According to r2SCAN+rVV10, C2/c Lu2SiO5(10-1) on F-43m InP(110) has a work of separation per unit area of 0.58 J m⁻², a closest atomic contact across the interface of 2.20 Å and an interfacial dipole of 0.36 eV. According to r2SCAN+rVV10, P42/n Zr3Si(100) on P63/mmc Dy(10-10) has a work of separation per unit area of 2.77 J m⁻², a closest atomic contact across the interface of 2.83 Å and a contact potential of 0.32 eV. At the r2SCAN+rVV10 level, hexagonal Pm(0001) on cubic CaF2(111) (remark: this method failed a lab check: work of separation) shows a work of separation per unit area of 0.80 J m⁻². At the r2SCAN+rVV10 level, Fd-3m YRh2(110) on Immm Na2PtO2(011) (remark: this method failed a lab check: work of separation) shows a work of separation per unit area of 1.26 J m⁻². According to r2SCAN+rVV10, the (IO)2SO4 homobilayer has a separation energy per unit area of 0.265 J m⁻², a shear-mode force constant per unit area of 21.1 GPa/nm and an interlayer distance between facing atomic planes of 2.209 Å. At the r2SCAN+rVV10 level, I4/mmm Dy2O2Te(102) on I-42m Ag2BaGeS4(110) shows a work of separation per unit area of 0.83 J m⁻², a closest atomic contact across the interface of 2.25 Å and an interfacial dipole of -0.79 eV. According to r2SCAN+rVV10, fcc Ni(100) on tetragonal VNi3(001) has a work of separation per unit area of 6.48 J m⁻², a closest atomic contact across the interface of 2.44 Å and a contact potential of 0.22 eV. According to r2SCAN+rVV10, orthorhombic CaNb2O4(010) on columbite-type MgNb2O6(100) has a work of separation per unit area of 3.01 J m⁻², a closest atomic contact across the interface of 2.01 Å and an interfacial dipole of 0.27 eV. According to r2SCAN+rVV10, cubic VN(100) on tetragonal BiOF(001) (remark: this method failed a lab check: work of separation) has a work of separation per unit area of 0.77 J m⁻². According to r2SCAN+rVV10, tetragonal TiAlN2(001) [rock salt (100)] on cubic CdSe(110) (remark: this method failed a lab check: work of separation) has a work of separation per unit area of 0.98 J m⁻². At the r2SCAN+rVV10 level, hexagonal Al5C3N(0001) on hexagonal WS2(0001) shows a work of separation per unit area of 0.67 J m⁻², a closest atomic contact across the interface of 2.65 Å and an interfacial dipole of -0.72 eV. At the r2SCAN+rVV10 level, bilayer VI2 shows a separation energy per unit area of 0.208 J m⁻², a shear-mode force constant per unit area of 10.0 GPa/nm and an interlayer distance between facing atomic planes of 3.529 Å. At the r2SCAN+rVV10 level, B-terminated Mo2B(001) with a TiN(001) overlayer shows an interface separation energy of 2.25 J m⁻², a min(W_sep, 2γ_metal) of 2.25 J m⁻², a wetting angle θ of 75 ° and an interlayer distance at the interface of 1.36 Å. According to r2SCAN+rVV10, tetragonal NbO2(100) on tetragonal MgF2(100) has a work of separation per unit area of 0.92 J m⁻², a closest atomic contact across the interface of 1.96 Å and an interfacial dipole of -0.55 eV. According to r2SCAN+rVV10, cubic Co2MnSi(110) on hexagonal Zr5Si3(10-10) has a work of separation per unit area of 3.82 J m⁻², a closest atomic contact across the interface of 2.34 Å and a contact potential of 0.34 eV. According to r2SCAN+rVV10, zircon-type HfSiO4(100) on orthorhombic Zn2SnO4(001) [spinel (100)] has a work of separation per unit area of 1.47 J m⁻², a closest atomic contact across the interface of 2.04 Å and an interfacial dipole of 0.77 eV. At the r2SCAN+rVV10 level, orthorhombic V2MoO8(100) on tetragonal LaCuOSe(101) shows a work of separation per unit area of 1.29 J m⁻², a closest atomic contact across the interface of 1.87 Å and an interfacial dipole of 3.62 eV. At the r2SCAN+rVV10 level, hexagonal ZnS(0001)A [4H polytype] on tetragonal TeO2(110) shows a work of separation per unit area of 0.95 J m⁻², a closest atomic contact across the interface of 1.89 Å and an interfacial dipole of -0.03 eV. According to r2SCAN+rVV10, B2 TlCl(110) on wurtzite-derived Mg2PN3(100) has a work of separation per unit area of 0.78 J m⁻², a closest atomic contact across the interface of 2.51 Å and an interfacial dipole of 0.69 eV. According to r2SCAN+rVV10, orthorhombic Si2N2O(110) on cubic HfO2(110) has a work of separation per unit area of 2.40 J m⁻², a closest atomic contact across the interface of 1.65 Å and an interfacial dipole of 2.48 eV. According to r2SCAN+rVV10, tetragonal CuAlS2(110) on cubic GaP(110) has a work of separation per unit interface area of 1.65 J m⁻², a minimum atom–atom separation across the interface of 2.23 Å and an interfacial dipole of 0.14 eV. At the r2SCAN+rVV10 level, hexagonal NbAu2(10-10) on cubic TaIr3(111) shows a work of separation per unit area of 5.39 J m⁻², a closest atomic contact across the interface of 2.61 Å and a contact potential of -1.34 eV. According to r2SCAN+rVV10, cubic V3Sn(100) on hexagonal TaSi2(10-11) has a work of separation per unit area of 4.01 J m⁻², a closest atomic contact across the interface of 2.38 Å and a contact potential of -0.94 eV. At the r2SCAN+rVV10 level, orthorhombic MoO3(100) on cubic antiperovskite Na3OCl(110) shows a work of separation per unit area of 0.70 J m⁻², a closest atomic contact across the interface of 2.23 Å and an interfacial dipole of 3.61 eV.